| Formula | Space group | System | Functional | Remark | Result |
|---|---|---|---|---|---|
| unsupported 6-cation-layer ZrO₂ (001) slab cleaved from the antipolar Pbca phase | - | Miller indices on a 10.1 × 5.3 × 5.1 Å lattice, bare, 1 Ge dopant(s) on Zr sites per 53 Å², dopants in cation layer 2 | r2SCAN+rVV10 | not checked against measurements | mean change on doping in the bond vectors of cation layer 1 (counted from the face near the dopants) 0.55 Å; mean change on doping in the bond vectors of cation layer 2 (counted from the face near the dopants) 0.43 Å; mean change on doping in the bond vectors of cation layer 3 (counted from the face near the dopants) 0.08 Å; mean change on doping in the bond vectors of cation layer 4 (counted from the face near the dopants) 0.02 Å; mean change on doping in the bond vectors of cation layer 5 (counted from the face near the dopants) 0.01 Å; mean change on doping in the bond vectors of cation layer 6 (counted from the face near the dopants) 0.00 Å |
| bare amorphous Al2O3 | - | C atom (in C3H9Si; bonded to 3 H and Si; one of 3 alike) of reacted SiMe3Cl (split into C3H9Si (on O) and Cl (on Al)), coverage 0.90 per nm² | r2SCAN on r2SCAN+rVV10 geometries | one small patch, and a learned potential made the glass; other products may be lower | Bader charge of C (ground state) -0.79 e; Bader charge of C (with the core hole, counting its charge) -1.42 e; adsorbate's gain of Bader electrons with the core hole (which overstates the charge transfer) 0.07; range of the initial-state C 1s shifts over the like atoms (highest less lowest) 0.19 eV |
| bare θ-TaN(0001), ending in Ta | - | ordered monolayer of the thiol C6H6S (R-SH → RS* + ½ H2, R = phenyl), 4.48 molecules per nm², 2 per cell | rev-vdW-DF2 | this kind of calculation missed its lab check; a ring has leant over, and binds through its carbons | monolayer thickness (from the uncoated surface's top atom to the molecules', not counting H) 4.3 Å |
| 2H-WS2 (P63/mmc) with Mo on 4.17% of the W sites (7.7×10²⁰ cm⁻³) | - | bulk layered crystal, periodic array of neutral dopants, at the undoped r2SCAN+rVV10 lattice, no spin-orbit coupling | HSE06 on r2SCAN+rVV10 geometries | not checked against measurements | dopant scattering potential for electrons (rms matrix element times cell volume, between states 0.66 Å⁻¹ apart and 0.00 eV from the band edge) 11 eV Å³ |
| dissociation of adsorbed SiH₂Cl₂ into adsorbed SiHCl₂ and adsorbed H on Ni-terminated δ-Ni₂Si(100), axes ordered b < a < c, at a CO precoverage of 5.7 nm⁻² | - | slab area 1.05 × 10⁻¹⁴ cm² per cell | harmonic transition-state theory on optB88-vdW//rev-vdW-DF2 | the same calculation in rev-vdW-DF2 missed its lab check on clean surfaces' barriers; the layer rearranges into a higher form than its reference, and a lower one may exist | log10 of the backward rate constant in s⁻¹ (300 °C, per site at unit coverages) 12.1; log10 of the reaction probability per collision from the gas (300 °C, if the layer doesn't block it) 0.0 |
| amorphous In-Zn mixed oxide with a molar In-to-Zn ratio of 1:2 | - | Zn atom (bonded to 4 O; 3.25 Å from the defect) at an O vacancy (charge 0; the missing O was bonded to 2 In and 1 Zn; nearest metals In at 1.6 Å, Zn at 1.6 Å, In at 2.1 Å, Zn at 2.9 Å and Zn at 3.2 Å) | DFT-r2SCAN | such values missed their lab check; a learned potential made the glass | quadrupole coupling C_Q of ⁶⁷Zn -20.9 MHz; field-gradient asymmetry η 0.23 |
| aqueous [Ni(C6H18N4)(H2O)2]²⁺ | - | octahedral, triplet, ligand bound by 4 amine N; ligand, in any protonation state: triethylenetetramine | ωB97M-V/SMD//B3LYP-D4 with 12 explicit outer waters | - | total intrinsic atomic orbital charge on the outer waters 0.24 e |
| monoclinic P21/c Hf₀.₅Zr₀.₅O₂ doped with 12.5% Ce on the cation sites | - | epitaxially strained to the (001) plane of the polar phase at -2% biaxial strain, in its own lowest-energy orientation, single Hf₁₄Zr₁₄Ce₄O₆₄ SQS | HSE06 on r2SCAN+rVV10 geometries | not checked against measurements; the monoclinic phase is strongly distorted | highest filled level relative to the polar Pca21 film's (aligned at the anions) -0.18 eV; lowest empty level relative to the polar Pca21 film's (aligned at the anions) -0.01 eV |
| solid Li(C17H35N4) (C17H35N4 has SMILES CCN(CC)CCN=C(C)C=C(C)[N-]CCN(CC)CC) | - | P1̄ molecular crystal with 4 formula units in the primitive unit cell | rev-vdW-DF2 | this method missed its lab check on differences between like compounds; this functional's sublimation energies depend on the pseudopotentials | static sublimation energy (no vibrations) 134.7 kJ/mol; sublimation enthalpy at 298 K (estimated as the static energy minus 2RT) 129.7 kJ/mol; energy to separate the crystal into unrelaxed molecules 142.5 kJ/mol; energy change of a free molecule on relaxing from its shape in the crystal -7.8 kJ/mol |
| cobalt | P6₃/mmc, hexagonal | F in an interstitial position, ferromagnetic, p(F₂) = 1 bar, assuming no compound formation | RPBE | not checked against measurements | log10 of the solubility in F atoms per host atom (100 °C) -26.8; log10 of the solubility in F atoms per host atom (400 °C) -16.7; log10 of the solubility in F atoms per host atom (800 °C) -12.0 |
| H₃PO₄-assisted aqueous hydrolysis of the Si-Si bond of Si(OH)F-Si on a cage edge, in a ten-atom silicon cluster model capped with H mimicking a (100) face | - | associative pathway, 3 additional explicit waters, etchant concentration 1 mol/L | PBE0-D3(BJ)/SMD//B3LYP-D4 | this method missed its lab check; the change with temperature is unreliable | log10 of the Eyring rate per bond in s⁻¹ (80 °C, 1 mol/L of etchant) -1.4; log10 of the Eyring rate per bond in s⁻¹ (160 °C, 1 mol/L of etchant) -0.7 |
| amorphous In-Zn mixed oxide with a molar In-to-Zn ratio of 2:1 | - | O atom (bonded to 4 In; 3.97 Å from the defect) at an O vacancy holding two H (charge 0; as two H on metals; the missing O was bonded to 2 In and 2 Zn; nearest metals Zn at 2.1 Å, In at 2.3 Å, In at 2.5 Å, In at 3.0 Å and Zn at 3.3 Å) | DFT-r2SCAN | such values missed their lab check; a learned potential made the glass; includes a lasting rearrangement of the glass | quadrupole coupling C_Q of ¹⁷O 1.90 MHz; field-gradient asymmetry η 0.49 |
| tantalum cluster (n = 3) on a bare NiAl(110) substrate | - | lowest-energy geometry found, no chemical reaction with the support | RPBE | the same calculation in r2SCAN+rVV10 missed its lab check | binding energy per atom against isolated adatoms (positive if bound) 1.06 eV; energy to detach one atom as an isolated adatom 2.11 eV; energy per atom relative to the bulk metal 1.88 eV; binding energy per atom against free atoms (positive if bound) 5.60 eV |
| W_Ga near the a-Al₂O₃/a-InGaZnO₄ interface | - | d = 0.6 Å from interface 2 into a-InGaZnO₄, local coordination 5 × O | DFT-HSE06 | one site in one model; this method missed its lab check | isotropic W-183 hyperfine coupling of the atom with the most spin (charge state +2) 24.4 MHz |
| a free-standing (-111) film of 3 cation layers cut from monoclinic (P21/c) ZrO2 | - | with 4 H2O taken up on each face per 44 Å² cell | r2SCAN on r2SCAN+rVV10 geometries | not checked against measurements; some molecules are loosely bound and turn easily; sensitive to the arrangement of H | magnitude of the difference between its faces' vacuum levels 0.05 eV |
| an extra Na atom in amorphous HfAl2O5 | - | Fermi level at mid-gap | DFT-r2SCAN | not checked against measurements; a learned potential made the glass | most stable charge state 1 e |
| ScAl | Pm-3m | S trapped at a vacancy of Sc, S next to 7 Sc and 3 Al, one Al atom moved from its own site to a site of Sc, including the vacancy's formation, S taken from S2 gas, removed Sc referred to the pure element | PBEsol on rescaled r2SCAN geometries | not checked against measurements | solution energy (without zero-point energy) -0.74 eV; solution energy (with zero-point energy from r2SCAN) -0.72 eV |
| rock salt ZnO with Se on 8.33% of the anion sites | - | stress-free, Zn48O44Se4 cell | DFT-r2SCAN | not checked against measurements | lattice constant a 4.431 Å |
| reaction Mo(acac)3(g) + SiH4(g) → Mo(s) + SiH3OC(CH3)(CHC(CH3)(O))(g) + 8/5 CH2CCHCCH(g) + 2 CO2(g) + 43/10 H2(g) | - | acac: acetylacetonate | rev-vdW-DF2 | this method missed its lab check, putting depositions too far uphill | electronic reaction energy 8.55 eV; reaction free energy with each gas at 1 bar (200 °C) 2.61 eV; reaction free energy with each gas at 1 bar (300 °C) 1.58 eV; reaction free energy with each gas at 1 bar (400 °C) 0.54 eV |
| planar-constrained hexagonal h-GaN with 8.33% of the cations replaced by Zn and 8.33% by Sn | - | fully relaxed, single Ga₄₀Zn₄Sn₄N₄₈ SQS | r2SCAN+rVV10 | - | effective coordination number of Ga 3.5; mean bond length of Ga 1.940 Å; effective coordination number of Zn 3.3; mean bond length of Zn 1.998 Å; effective coordination number of Sn 4.4; mean bond length of Sn 2.072 Å |
| α-In₂Se₃-structured AlGaSeTe₂ monolayer ordered Te-Al-Se-Ga-Te from its bottom face | - | reversed form, fourfold metal above, in the cell of the polar form with fourfold metal below | HSE06 on r2SCAN+rVV10 geometries | not checked against measurements; the polar form is unstable | energy relative to the polar form -337.90 meV per 5-atom cell; electrostatic potential step (vacuum above minus below) 1.490 V |
| α-cristobalite SiO2(101) with 4.9 Si-H per nm² | - | C atom (in C5H9O2; bonded to 2 C and O) of reacted acetylacetone (enol) (turned into C5H9O2 (with H from the slab, on Si)), coverage 0.61 per nm² | r2SCAN+rVV10 | other products may be lower | shortest bond length C-C 1.34 Å; longest bond length C-C 1.49 Å; bond length C-O 1.36 Å; height above the adsorbate-free surface's top heavy atom 3.3 Å |
| amorphous oxide with a metal composition of In:Ga:Zn = 3:1:2 | - | Zn atom (bonded to 5 O; 2.77 Å from the defect) at interstitial H (charge -1; as H on metal; nearest metals In at 1.9 Å, In at 2.0 Å, Zn at 2.3 Å, Zn at 2.8 Å and In at 3.2 Å) | HSE06 on r2SCAN geometries | such values missed their lab check; a learned potential made the glass; usually not the lowest form at this charge | quadrupole coupling C_Q of ⁶⁷Zn 27.6 MHz |
| antipolar o-HfO₂ (Pbca) with 6.25% La cation substitution compensated by 1.56% vacancies on the O sublattice | - | epitaxially strained to the (001) plane of the polar phase at -2% biaxial strain, in its own lowest-energy orientation, single Hf₃₀La₂O₆₃ SQS | DFT (LDA) | not checked against measurements | shortest edge of the pseudocubic cell 4.903 Å; middle edge of the pseudocubic cell 5.107 Å; longest edge of the pseudocubic cell 5.215 Å |